Task: estimate the optB88-vdW result for NiCoS2 in P-4m2.
Answer: density of states within about 0.4 eV of the Fermi energy 1.037 states/eV per atom and highest spin magnetic moment among all atomic sites 1.270 Bohr magnetons

Task: estimate the r²SCAN+SOC result for Y2LuRu2In in I4/mmm, No. 139.
Answer: density of states within about 0.4 eV of the Fermi energy 0.473 states/eV per atom and mixing enthalpy with respect to P4/mmm Y3Ru2In and P4/mmm Lu3Ru2In 10.56 meV per atom

Q: What does r2SCAN give for TaW4Mo in P-1?
A: The density of states within about 0.4 eV of the Fermi energy is 0.370 states/eV per atom and the maximum zone-centre phonon frequency ω_max of the modelled cell is 254.4 cm^-1.

Task: estimate the AM05 result for TaV2C3 in P-6m2, No. 187.
Answer: density of states within about 0.4 eV of the Fermi energy 0.811 states/eV per atom, degree of spin polarisation around EF 1.61 % and highest spin magnetic moment among all atomic sites 0.488 Bohr magnetons

Q: What does r²SCAN+SOC give for Rh2CdAu3Zn6 in I4mm, No. 107?
A: The density of states within about 0.4 eV of the Fermi energy is 0.257 states/eV per atom and the mixing enthalpy with respect to P4/mmm RhAu2Zn3 and P4/mmm RhCd2Zn3 is -12.54 meV per atom.

Q: What does LDA give for WTiSn2S8 in C2/m, No. 12?
A: The density of states within about 0.4 eV of the Fermi energy is 0.433 states/eV per atom.

Q: What does LDA give for Y2CoNiSe6 in R-3?
A: The density of states within about 0.4 eV of the Fermi energy is 0.536 states/eV per atom.

Task: estimate the HSE06 result for CrCuAl in P4/nmm.
Answer: density of states within about 0.4 eV of the Fermi energy 0.274 states/eV per atom

Q: What does HSE06 give for SrN in C2/m?
A: The density of states within about 0.4 eV of the Fermi energy is 0.348 states/eV per atom.

Task: estimate the r²SCAN+SOC result for Ti3As4 in Pnma.
Answer: density of states within about 0.4 eV of the Fermi energy 0.515 states/eV per atom

Task: estimate the OFR2 result for karelianite (V2O3).
Answer: density of states within about 0.4 eV of the Fermi energy 0.614 states/eV per atom, degree of spin polarisation around EF 84.64 % and highest spin magnetic moment among all atomic sites 1.870 Bohr magnetons
Experiment gives it an ordered moment of 1.2 μB (for V).

Q: What does optB88-vdW give for TiRh in Cmmm, No. 65?
A: The density of states within about 0.4 eV of the Fermi energy is 1.038 states/eV per atom.

Task: estimate the SCAN+rVV10 result for VPd3 in Pm-3m.
Answer: density of states within about 0.4 eV of the Fermi energy 1.039 states/eV per atom, degree of spin polarisation around EF 71.17 % and highest spin magnetic moment among all atomic sites 1.598 Bohr magnetons

Task: estimate the rev-vdW-DF2 result for hcp In in P63/mmc, No. 194.
Answer: density of states within about 0.4 eV of the Fermi energy 0.468 states/eV per atom

Q: What does MS-PBEl give for MoRu2Si in P4/mmm, No. 123?
A: The density of states within about 0.4 eV of the Fermi energy is 0.564 states/eV per atom.

Task: estimate the r2SCAN result for Mn2GaSi in Cmmm, No. 65.
Answer: density of states within about 0.4 eV of the Fermi energy 0.437 states/eV per atom, degree of spin polarisation around EF -11.91 % and highest spin magnetic moment among all atomic sites 2.627 Bohr magnetons

Task: estimate the PBEsol result for Sc2Ta3TiFe6 in I4mm, No. 107.
Answer: density of states within about 0.4 eV of the Fermi energy 0.699 states/eV per atom, degree of spin polarisation around EF 26.43 %, shear modulus (VRH average) 84.00 GPa, Young's modulus E in the Hill approximation 219.6 GPa, maximum zone-centre phonon frequency ω_max of the modelled cell 309.9 cm^-1 and highest spin magnetic moment among all atomic sites 0.560 Bohr magnetons

Q: What does PBEsol give for Mo3AsP2 in R32, No. 155?
A: The density of states within about 0.4 eV of the Fermi energy is 0.427 states/eV per atom, the shear modulus (VRH average) is 131.9 GPa, the Young's modulus E in the Hill approximation is 331.0 GPa, the maximum zone-centre phonon frequency ω_max of the modelled cell is 385.6 cm^-1, the mixing enthalpy with respect to P-6m2 MoP and P-6m2 MoAs is 19.02 meV per atom and the ν_VRH is 0.255.

Q: What does AM05 give for ZrPd2Al in Immm, No. 71?
A: The density of states within about 0.4 eV of the Fermi energy is 0.588 states/eV per atom.

Task: estimate the r2SCAN result for TaNbN2 in Fmmm, No. 69.
Answer: density of states within about 0.4 eV of the Fermi energy 0.624 states/eV per atom and maximum zone-centre phonon frequency ω_max of the modelled cell 677.2 cm^-1

Q: What does AM05 give for MgMnPt2 in Pmmm (+2.25% uniaxial strain along [110])?
A: The density of states within about 0.4 eV of the Fermi energy is 0.360 states/eV per atom and the highest spin magnetic moment among all atomic sites is 3.826 Bohr magnetons.

Q: What does r²SCAN+D4 give for Mg6CdZnTe8 in P4/mmm, No. 123 (remark: doubtful)?
A: The density of states within about 0.4 eV of the Fermi energy is 0.244 states/eV per atom.

Task: estimate the r²SCAN+rVV10 result for Hf2Ge in I4/mcm, No. 140.
Answer: density of states within about 0.4 eV of the Fermi energy 0.372 states/eV per atom

Task: estimate the PBEsol result for Sc6Co2Ni3Pt in I4mm, No. 107.
Answer: density of states within about 0.4 eV of the Fermi energy 0.650 states/eV per atom, degree of spin polarisation around EF 1.74 %, shear modulus (VRH average) 50.29 GPa, Young's modulus E in the Hill approximation 133.3 GPa, maximum zone-centre phonon frequency ω_max of the modelled cell 284.1 cm^-1 and highest spin magnetic moment among all atomic sites 0.459 Bohr magnetons